DFT results

- orthorhombic InZn2Ca8 (space group Imm2): r2SCAN nearest neighbours (Ca–Zn) 3.11 Å, nearest neighbours (Ca–In) 3.15 Å
- monoclinic GdLa2B10O19 (space group C2): r2SCAN nearest neighbours (B–O) 1.34 Å, nearest neighbours (Gd–O) 2.34 Å, nearest neighbours (La–O) 2.38 Å